Calculated properties

clean Si(111)-2×2 with adatoms, band of the antisymmetric Si-H stretch of SiH3 bonded to Si (4 modes per cell) at the reacting site after the step Si2H6(g) → SiH3* + SiH3* (at an adatom and the nearest rest atom (bare Si and bare Si)), simulation cell of 1.5 nm² by r2SCAN+rVV10 (remark: the product may have lower forms) -> mean length of the stretching bonds 1.486 Å, Cartesian force constant between the bond's two atoms (along the bond) 16.6 eV/Å²
SiO2(101) (α-cristobalite, 4.9 single silanols/nm²), band of the Hf-O stretch of OH bonded to Hf (mixed with the Hf-O stretch of O bonded to two Hf; skeletal bend at Hf bonded to five O; one mode per cell) at the reacting site after the step Hf-O-H* + HfCl4 → Hf-O-HfCl3* + HCl (earlier: HfCl4 binds at O-H and loses Cl as HCl, then H2O replaces the grafted group's Cl with OH, releasing HCl (three times)), simulation cell of 1.6 nm² by rev-vdW-DF2 (remark: the product may have lower forms) -> mean length of the stretching bonds 1.971 Å
β-Si3N4(0001) with 6.0 OH/nm² and 6.0 NH/nm², band of the Si-O stretch of OH bonded to Si (mixed with the antisymmetric Si-N stretch of NH bonded to two Si; motion of the slab's own bonds; 15 modes per cell), simulation cell of 1.5 nm² by DFT (PBEsol) -> mean length of the stretching bonds 1.638 Å
α-Al2O3(0001) (hydroxylated, bridging OH: 15.3 nm⁻²), band of the O-H stretch of hydrogen-bonded OH bonded to two Al (one mode per cell) at the reacting site after the step O-H* + MoOCl4 → O-MoOCl3* + HCl, simulation cell of 1.4 nm² by DFT (PBEsol) (remark: the product may have lower forms) -> mean length of the stretching bonds 0.979 Å